CH₃C(CH)OH/Cu(111)
functional: rev-vdW-DF2
shortest bond from adsorbate C to surface Cu: 2.04 Å
longest C-H bond length within the adsorbate: 1.12 Å
longest C-C bond length within the adsorbate: 1.50 Å
C-O bond length within the adsorbate: 1.34 Å
O-H bond length within the adsorbate: 0.99 Å